Computed values

Compound	System	Functional	Remark	Initial-state Ga 1s core-level binding energy shift relative to the Ga average in the defect-free film [eV]	Initial-state Ga 1s core-level binding energy shift relative to the same atom in the defect-free structure [eV]
amorphous InGaZnO4 (cooled at 270 K/ps)	Ga atom (bonded to 4 O; 3.96 Å from the defect) at interstitial H (charge -1; as H on metal; nearest metals In at 1.7 Å, Zn at 3.0 Å, Ga at 3.2 Å, Zn at 3.4 Å and Zn at 3.5 Å)	r²SCAN	not checked against measurements; a learned potential made the glass; usually not the lowest form at this charge; without the cell's charged background, about 0.2 eV higher per unit of positive charge; with the core hole its sign may differ	-0.17	-0.20
amorphous Ga2O3	Ga atom (bonded to 4 O; 3.44 Å from the defect) at an O vacancy holding one H (charge -1; as H on metal; the missing O was bonded to 3 Ga; nearest metals Ga at 1.6 Å, Ga at 1.9 Å, Ga at 2.4 Å, Ga at 3.2 Å and Ga at 3.5 Å)	r²SCAN	not checked against measurements; a learned potential made the glass; metals trap two of the electrons, and in HSE06 such forms are almost never as stable as charge +1; without the cell's charged background, about 0.2 eV higher per unit of positive charge; with the core hole its sign may differ	0.12	0.08
amorphous ternary oxide containing indium and gallium in a mole ratio of 3 to 1	Ga atom (bonded to 4 O; 3.16 Å from the defect) at an O vacancy holding one H (charge +1; as H on metal; the missing O was bonded to 3 In and 1 Ga; nearest metals In at 2.1 Å, In at 2.4 Å, In at 2.5 Å, Ga at 3.2 Å and Ga at 3.4 Å)	r²SCAN	not checked against measurements; a learned potential made the glass; includes a lasting rearrangement of the glass; without the cell's charged background, about 0.2 eV higher per unit of positive charge; with the core hole its sign may differ	0.24	0.20
amorphous ternary oxide containing gallium and zinc in a mole ratio of 5 to 1	Ga atom (bonded to 4 O; 3.57 Å from the defect) at interstitial H (charge -1; as H on metal; nearest metals Ga at 1.6 Å, Ga at 2.1 Å, Ga at 3.0 Å, Ga at 3.1 Å and Zn at 3.3 Å)	r²SCAN	not checked against measurements; a learned potential made the glass; usually not the lowest form at this charge; includes a lasting rearrangement of the glass; without the cell's charged background, about 0.2 eV higher per unit of positive charge; with the core hole its sign may differ	0.26	-0.03
non-crystalline In–Ga–Zn oxide with [In]:[Ga]:[Zn] = 2:2:1	Ga atom (bonded to 4 O; to 5 O without the defect; 3.79 Å from the defect) at interstitial H (charge -1; as H on metal; nearest metals Ga at 1.8 Å, In at 1.9 Å, Ga at 2.8 Å, In at 3.1 Å and In at 3.3 Å)	r²SCAN	not checked against measurements; a learned potential made the glass; usually not the lowest form at this charge; without the cell's charged background, about 0.2 eV higher per unit of positive charge; with the core hole its sign may differ	-0.02	0.02